Ir(C2H4)2Cp adsorbed on Ir(211) was studied in r2SCAN+rVV10//rev-vdW-DF2 (remark: the same calculation in rev-vdW-DF2 missed its lab check on binding energies; an adsorbate's ring lies on the surface, and has nearly left its metal; some starts fell apart, so it may be short-lived), where its harmonic Gibbs free energy of adsorption at 10 Pa and 200 °C equals -4.30 eV, its harmonic Gibbs free energy of adsorption at 10 Pa and 300 °C equals -4.00 eV and its harmonic Gibbs free energy of adsorption at 10 Pa and 400 °C equals -3.70 eV.
Yttrium replacing silicon in 4H-SiC [P6_3mc] (4H, site Si_k, charge 0, 2S = 1, n_def = 1 × 10²⁰ cm⁻³, directional avg.) was studied in r2SCAN + T-matrix and Boltzmann transport (remark: this method missed its lab check; leaves out scattering by the defect's spin or reorientation; rough, as its electronic state depends on the k-points), where its LTC at 300 K with a 20 nm boundary MFP equals 24.3 W/(m K), its LTC at 300 K with a 100 nm boundary MFP equals 49.5 W/(m K) and its LTC at 300 K with a 1000 nm boundary MFP equals 75.7 W/(m K).
Within RPBE on r2SCAN geometries, rhodium replacing tantalum in Ta4N3 [I4/mmm] (NaCl-type lattice with ordered vacancies, most favourable of the nonequivalent sites) (remark: not checked against measurements) is found to have a solution energy of Rh relative to bulk Rh and bulk Ta of 1.57 eV.
An In atom (neighbours O at 2.13, 2.13, 2.21, 2.22, 2.28 and 2.30 Å; nearest metal Zn at 2.87 Å; 4.97 Å from the defect) at an O vacancy with one H 2.0 Å away (charge 0; as H on metal; the missing O was bonded to 1 In, 1 Ga and 1 Zn; the metals nearest to the vacant site are Ga at 1.7 Å, In at 2.3 Å, Zn at 2.6 Å, Zn at 2.9 Å and Ga at 3.4 Å) in amorphous In-Ga-Zn oxide (In:Ga:Zn = 2:1:1) was studied in LAK on r2SCAN geometries (remark: a learned potential made the glass; this form is never the stable one in HSE06), where its s contribution to the local spin moment in the PAW sphere equals 0.003 electrons, its p-orbital spin population in the atom's PAW sphere equals 0.002 electrons and its d spin density integrated over the atom's PAW sphere equals 0.001 electrons.
An O atom (bonded to 1 In and 2 Zn at 1.91 to 2.10 Å) in In-Zn-O in the amorphous phase (In:Zn at. ratio 2:1) (undefected host, quenched structure no. 5) was studied in r2SCAN with semicore states (remark: such values missed their lab check; a learned potential made the glass), where its ¹⁷O quadrupole coupling constant (C_Q) equals 3.95 MHz.
The recoil ejection of F from the surface of clean Al(100) + 0.8 F/nm² (fluorine at the very top of the slab, attached through 2 F–Al bonds, recoiling perpendicularly outward, 0 K, 1.27 nm² cell) was studied in PBEsol on r2SCAN geometries (remark: the same calculation in r2SCAN missed its lab check on differences between elements' cohesive energies), where its neutral F removal energy at frozen geometry equals 5.51 eV.
An O atom (in O2; bonded to O) of reacted O3 (split into O (on N) and O2 (on Si)) on a-Si3N4 whose surface holds 4.3 F and 4.3 NH per nm² (0.86 nm⁻² coverage) was studied in r2SCAN on r2SCAN+rVV10 geometries (remark: one small patch, and a learned potential made the glass; the surface is metastable, as it has a lower form; other products may be lower; less sure, as electrons probably drifted into a level that the hole pulls down), where its Bader atomic charge q(O) in the core-hole final state, hole charge counted equals -0.12 e and its increase in the adsorbate's Bader electron population with the core hole (an overestimate of the charge transfer) equals 0.52.
the surface reaction Mo(PF3)6_ads → Mo(PF3)5_ads + PF3_ads on Mo(110) with a N precoverage of 4.6 × 10¹⁴ atoms/cm² (1.75 nm² surface supercell) was studied in harmonic transition-state theory on optB88-vdW//rev-vdW-DF2 (remark: the same calculation in rev-vdW-DF2 missed its lab check on clean surfaces' barriers; the layer rearranges into a higher form than its reference, and a lower one may exist; an adsorbed state may be short-lived; the search may have missed a lower arrangement of the layer; only an estimate, as no saddle converged), where its log10 of the site-normalized backward rate constant in s⁻¹ at unit coverages, 300 °C equals -20.1.